{"compound": "amorphous GaZnO_x (Ga/Zn = 5/1)", "system": "Ga atom (bonded to 4 O; 3.84 Å from the defect) at interstitial H (charge -1; as H on metal; nearest metals Ga at 1.6 Å, Ga at 2.3 Å, Ga at 2.8 Å, Ga at 2.9 Å and Zn at 3.0 Å)", "method": "DFT-r2SCAN", "remark": "not checked against measurements; a learned potential made the glass; usually not the lowest form at this charge; without the cell's charged background, about 0.2 eV higher per unit of positive charge; with the core hole its sign may differ", "initial-state Ga 1s binding-energy shift (relative to its element's mean in the defect-free film) [eV]": 0.25, "initial-state Ga 1s binding-energy shift (relative to the same atom without the defect) [eV]": -0.01}